Calculated properties

GW (G0W0@PBE) gives Al5 Ga1 N6 in P3m1 (with the lattice vectors of InAl5N6) a theoretical energy band gap of 4.44 eV.
GGA-PBEsol predicts that Cs3CuO in P63/mmc has a theoretical energy band gap of 1.57 eV.